Computed values

the gas-phase abstraction Ni(Me-amd)2 + OH → Ni(CH3NC(CH3)NCH2)(Me-amd) + H2O, Me-amd: N,N'-dimethylacetamidinate | ωB97X-D3(BJ) (remark: spin-contaminated) | Hirshfeld charge on the Ni in the first product 0.20 e